DFT-LDA run on titanium disulphide in No. 164, in the HfS2 lattice finished: stiffness matrix element C44 = 8.97 GPa, Poisson's ratio νH in the Hill approximation = 0.055
RPBE run on Sn5C3Ge2 in No. 156 finished: theoretical band-gap energy = 0.0 eV
HSE06 hybrid DFT run on WZ gallium monoarsenide, in the AlAs lattice finished: theoretical Eg^dir = 1.077 eV [lab value: unstrained GaAs (F-43m): band gap 1.4 eV (300 K)]
rev-vdW-DF2 run on FeZnTe2 in No. 115, uniaxial [110] strain of +3.6%, laterally clamped finished: average distance from each atom to its closest neighbor = 2.669 Å, d_min(Fe–first shell) = 2.669 Å, largest Fe–ligand distance in the first coordination shell = 2.960 Å